Computed values

MACE-MPA-0 (machine-learned potential) run on SrHfP2O8 (P-3) finished: cell volume per atom = 14.6 Å3/atom